Simulation summary

| Compound | Space group | Case | Method | Result |
|---|---|---|---|---|
| Au₅Zn₂Al₂ | No. 12 | (001) slab, 10.4 Å film | r2SCAN+SOC | work function φ 4.56 eV |
| PbCd₂STe₂ | No. 156 | (112̄0) slab, 11.7 Å film | r2SCAN+SOC | E_vac − E_CBM 3.63 eV |